Computed values

Formula	Symmetry	System	Method	Remark	Zr-91 spin-dipolar hyperfine constant A_dip (A∥ = A_iso + 2A_dip) [MHz]
monoclinic ZrO2	P2_1/c, No. 14	Mg_Zr–Cl_O pair, charge -2, spin 1/2, on the O site with 3 Zr at a mean 2.09 Å, about C1 symmetry, nucleus: Zr with 7 O at 2.03 to 2.28 Å, 3.98 Å from the atom with the most spin	r2SCAN on HSE06 geometries	hardly checked against measurements for such a metal; the orbital term is left out, and may be large; the isotropic part lacks core polarization; in a test radical the isotropic part was over 25% off the all-electron value	0.95